r2SCAN predicts that monoclinic Ga11Si36BC36N12 (space group Cm) has a net magnetic moment of 0.0 μB per atom.

r²SCANh gives Ca7MgTi8Te8O48 (space group P312) a net magnetic moment of 0.0 μB per atom.

r2SCAN predicts that Hf3PdN (space group Cmcm) has a net magnetic moment of 0.0 μB per atom.

r2SCAN gives tetragonal TiGeO4 (space group I41md) a net magnetic moment of 0.0 μB per atom.

r²SCAN+rVV10 gives rhombohedral La-Pt compound La3Pt2 (space group R-3) a net magnetic moment of 0.0 μB per atom.

r2SCAN gives ilmenite-type zinc metagermanate a net magnetic moment of 0.0 μB per atom.

r²SCAN+U predicts that triclinic Ni16Si15CO48 (space group P1) has a net magnetic moment of 0.0 μB per atom.

r²SCAN0 gives tetragonal Sr4Ca11VO16 (strontium calcium vanadium oxide) (space group I4/mmm) (remark: the magnetic order is undecided) a net magnetic moment of 0.1 μB per atom.